Calculated properties

We ran r2SCAN+rVV10 on the reaction Ga-O + HCl → Ga-Cl + H-O of one molecule with one Ga-O bond in glassy InGaZnO4 (at one 1.87 Å bond picked for a low transition state, with the attacked Ga bonded to 5 O, and the leaving O to 2 Ga and 1 Zn at angles of 115° and 123° to the bond, before the molecule comes) (remark: a learned potential made the glass) and found that its QTAIM charge of the attacked Ga center is 1.94 e and its leaving O Bader charge is -1.29 e.